Calculated properties

Compound, Space group, Case, Theory, γ_surf [J/m^2]
BaSbBr (010) surface, "Fdd2, No. 43", 7.7-Å-thick slab, PBEsol, 0.32
hexagonal FeTe, P63/mmc, "(11-20) surface, 6.0 Å film", SevenNet-l3i5 (machine-learned potential), 0.64